[hybrid DFT (HSE06)] B in place of Ge or Si at the interface of CoSi2(001) on Si0.5Ge0.5(001), 1.62×10¹⁴ per cm² (remark: another sort of site lies lower; the contact is strongly strained; an idealized interface; the same calculation in r2SCAN failed its lab check): dopant energy on the Si sublattice deep inside Si0.5Ge0.5, relative to the primary interface site = 0.97 eV, ΔE vs. main interface site (Si site, 3rd atomic layer of Si0.5Ge0.5) = 0.72 eV, relative energy when substituting for Ge in the first Si0.5Ge0.5 atomic layer (main interface site = 0) = 0.13 eV, relative energy when substituting for Si in the first CoSi2 atomic layer (main interface site = 0) = 0.00 eV, dopant energy on the Si sublattice deep inside CoSi2, relative to the primary interface site = 1.73 eV
[r2SCAN+rVV10] rhombohedral copper aluminum oxide (01-12) grown on Ba3In2O6 (001): interface separation energy = 1.03 J/m², closest atomic contact across the interface = 1.91 Å, interfacial dipole = 1.89 eV
[r2SCAN+rVV10] dititanium carbide (111) grown on BaMg2As2 (0001) (remark: this method failed a lab check: work of separation): interface separation energy = 2.06 J/m²
[r2SCAN with HSE06 band edges] ruthenium/aluminum nitride (0001) interface (remark: this method failed its lab check): n-type barrier height = 3.34 eV, p-type barrier height = 2.27 eV
[r2SCAN+rVV10 with HSE06 band edges] silicon (111)/magnesium germanide (111) interface: valence-band edge of Si above that of Mg2Ge = -0.23 eV, conduction-band edge of Si above that of Mg2Ge = 0.46 eV
[r2SCAN+rVV10] zirconium nitride (100) grown on manganese(II) oxide (100) (remark: this method failed a lab check: work of separation): interface separation energy = 2.57 J/m²
[r2SCAN+rVV10 with HSE06 band edges] zirconium dihydride (101)/Y3GaO6 (110) interface (remark: this method failed a lab check: a barrier's change between two metals on one substrate): n-type barrier height = 1.48 eV, p-type barrier height = 3.95 eV
[r2SCAN+rVV10 with HSE06 band edges] F-43m GaN(110) on P4/nmm BaHI(001): valence-band edge of GaN above that of BaHI = -0.15 eV, conduction-band edge of GaN above that of BaHI = -0.64 eV
[HSE06 with spin–orbit coupling] InAs1−xPx (x = 0.9375)/InxAl1−xAs (x = 0.3125) interface, (001) orientation, at the in-plane lattice constant of InP: conduction-band edge of In0.3125Al0.6875As above that of InAs0.0625P0.9375 = 0.517 eV, valence-band edge of InAs0.0625P0.9375 above that of In0.3125Al0.6875As = -0.117 eV, calculated band gap of InAs0.0625P0.9375 = 1.309 eV, calculated band gap of In0.3125Al0.6875As = 1.709 eV
[hybrid DFT (HSE06)] Sc in place of Co at the interface of CoSi2(001) on Si(001), with half a plane of Co, 1.69×10¹⁴ per cm² (remark: another sort of site lies lower; a lone dopant may differ; an idealized interface; the same calculation in r2SCAN failed its lab check): electron barrier change due to interface doping, Φ_Bn(doped) − Φ_Bn(clean) = -0.52 eV
[r2SCAN+rVV10] Sb(0001) on Li-ended LiAlO2(101) (γ-LiAlO2 structure): separation between the metal and substrate slabs = 2.45 Å
[r2SCAN+rVV10] P4/mmm PdHg(110) on R-3m NaInSe2(10-14) (remark: this method failed a lab check: work of separation): interface separation energy = 0.81 J/m²